1. tetragonal Ca5TeSe4 (space group I4/mmm): HSE06 theoretical band gap 2.57 eV
2. monoclinic Cu2ZnB2S5 (space group C2): HSEsol theoretical band gap 2.76 eV